Computed values

Calculations on RhLaKO3 (space group No. 12) with r2SCAN meta-GGA yield a net magnetic moment of 0.00 μB/atom. Calculations on V3AsTe3 (space group No. 176) with r2SCAN meta-GGA yield a net magnetic moment of 0.00 μB/atom. With r2SCAN meta-GGA, we obtain for Pd2RhV (space group No. 59) a net magnetic moment of 0.00 μB/atom. Calculations on MnSr2S3 (space group No. 62) with r2SCAN meta-GGA yield a net magnetic moment of 0.00 μB/atom. Calculations on Zn3La5 (space group No. 140) with r2SCAN meta-GGA yield a net magnetic moment of 0.02 μB/atom. With r²SCAN+U, we obtain for Sn3MnKO8 (space group No. 8) a net magnetic moment of 0.31 μB/atom. With r2SCAN meta-GGA, we obtain for SnPd12Mn3 (space group No. 123) a net magnetic moment of 0.92 μB/atom. Calculations on Au2AgBa8 (space group No. 12) with r2SCAN meta-GGA yield a net magnetic moment of 0.03 μB/atom. With r2SCAN meta-GGA, we obtain for PuRb4O5 (space group No. 79) a net magnetic moment of 0.00 μB/atom. Calculations on Fe3MnCa2Sr2O12 (space group No. 6) with r²SCAN+U yield a net magnetic moment of 0.75 μB/atom. With r²SCAN+U, we obtain for MnCu5F12 (space group No. 12) a net magnetic moment of 0.00 μB/atom. With r²SCAN+U, we obtain for Ta2NiTe2O10 (space group No. 2) a net magnetic moment of 0.00 μB/atom. Calculations on Zr2Am2O7 pyrochlore with r2SCAN meta-GGA yield a net magnetic moment of 1.09 μB/atom. Calculations on Co3Tl2F8 (space group No. 12) with r²SCAN+U+rVV10 yield a net magnetic moment of 0.69 μB/atom. Calculations on PtRh2Fe (space group No. 119) with r2SCAN meta-GGA yield a net magnetic moment of 1.07 μB/atom. Calculations on AlFe2La (space group No. 160) with r2SCAN meta-GGA yield a net magnetic moment of 1.03 μB/atom. With r²SCAN+rVV10, we obtain for PuCuRbS3 (space group No. 63) a net magnetic moment of 0.67 μB/atom. With r²SCAN+U, we obtain for MnRaF6 (space group No. 166) a net magnetic moment of 0.38 μB/atom. Calculations on MoIrSi (space group Pnma) with r2SCAN meta-GGA yield a net magnetic moment of 0.00 μB/atom. Calculations on Ga2Ir2CoMnTi2 (space group No. 115) with r2SCAN meta-GGA yield a net magnetic moment of 0.22 μB/atom. Calculations on AmSiBO5 (space group No. 144) with r2SCAN meta-GGA yield a net magnetic moment of 0.75 μB/atom. With r²SCAN+U, we obtain for Mn2Ti3SnP6O24 (space group No. 146) a net magnetic moment of 0.00 μB/atom. Calculations on Rh4Mg9Sc11 (space group No. 65) with r2SCAN meta-GGA yield a net magnetic moment of 0.04 μB/atom. With r²SCAN+U, we obtain for NbFeO4 (space group No. 119) a net magnetic moment of 0.00 μB/atom. With r²SCAN+U, we obtain for NpAmO3 (space group Pnma) a net magnetic moment of 2.00 μB/atom. Calculations on CoLa3 (space group No. 193) with r2SCAN meta-GGA yield a net magnetic moment of 0.00 μB/atom. With r²SCAN+U, we obtain for NH4MnF3 (space group Pnma) a net magnetic moment of 0.00 μB/atom. Calculations on Ni2CoY3 (space group No. 62) with r2SCAN meta-GGA yield a net magnetic moment of 0.00 μB/atom. Calculations on 6H-Ru2CeBa3O9 with r2SCAN meta-GGA yield a net magnetic moment of 0.00 μB/atom. Calculations on AlCo4Ge (space group No. 26) with r2SCAN meta-GGA yield a net magnetic moment of 0.78 μB/atom. Calculations on CaPd(CO3)2 (space group R-3) with r2SCAN meta-GGA yield a net magnetic moment of 0.00 μB/atom. With r²SCAN+rVV10, we obtain for TaCs2I4Cl2 (space group No. 12) a net magnetic moment of 0.00 μB/atom.